DFT results

At the DFT (PBEsol) level, Be3MgO4 (Pm) shows an ε$_s$ of 8.0. At the DFT (PBE) level, rhombohedral CsICl$_2$ (cesium dichloroiodide) (R$\bar{3}$m) shows a lowest zone-center optical phonon frequency (negative if imaginary) of 34.51 1/cm. According to PBE+U, Na4CrNi3O8 (R-3m) has a maximum local spin moment of 2.250 μB. According to PBE+rVV10L, monoclinic TiSiN$_2$O (Cc) (remark: doubtful) has an electron effective mass of 3.80 m₀. At the DFT (PBE) level, B1 indium nitride shows a bulk modulus of 160 GPa. Experiment gives it a bulk modulus of 163 GPa (rock-salt, high-pressure phase, zero-pressure value, energy-dispersive XRD). At the DFT (PBE) level, NaLiNb2O6 (R3) (at 6 GPa) shows a length of lattice vector a of 5.292 angstrom, a lattice constant c of 13.77 angstrom, a mass per unit volume of 4.650 g/cm³, an average nearest-neighbor distance of 1.947 angstrom, a min. Na–1NN distance of 2.245 angstrom and a largest Na–ligand distance in the first coordination shell of 2.486 angstrom. According to SCAN, Pt8GeSi7 (Pm) (on the lattice of Ni8GeSi7) has an electronic density of states near the Fermi level (within about 0.4 eV) of 0.193 states/eV per atom. According to DFT (PBE), cubic NiAgCuAl (F$\bar{4}$3m) (remark: without LO-TO splitting) has a highest optical phonon frequency at Γ of 270 1/cm.